DFT results

Within SCAN+rVV10, Al₃Sc₂BN₆ (R3) (remark: doubtful) is found to have an average electron effective mass of 2.69 m_e.
Sn₄PtNiFe₂V₄ (I4̄) was studied in DFT-LDA (remark: doubtful), where its average electron effective mass equals 0.47 m_e.
Within r²SCAN, Sc₂O₃ (C2/m) (+1.2% [001]/[010] shear strain) is found to have an average electron effective mass of 2.57 m_e.
NaInSe2 (I-42d) (on the lattice of NaInS2) was studied in HSE, where its average electron effective mass equals 0.23 m_e.